DFT results

According to r2SCAN+rVV10, the neutral point defect V_Hg in LiHg₂AlTe₄ [Pmn2₁] (Hg-rich) has a ΔEf of 1.9 eV.
At the r2SCAN+rVV10 level, the neutral point defect V_O in Sr₃Ga₂O₆ [I4/mmm] (O-rich) shows a ΔEf of 4.8 eV.
At the r2SCAN meta-GGA level, the neutral point defect V_Bi in bismuth metasilicate (Bi₂SiO₅) [Cmc2₁] (Bi-rich) shows a ΔEf of 6.2 eV.
According to r2SCAN meta-GGA, a neutral Ga vacancy in AuGaTe [P21/c] (Ga-rich) has a ΔEf of 2.6 eV.